Q: What does DFT-r2SCAN give for As6In8PSb (space group Cm, no. 8)?
A: The lattice parameter along the a axis is 29.46 Å, the cell parameter along the b axis is 4.334 Å and the length of lattice vector c is 7.501 Å.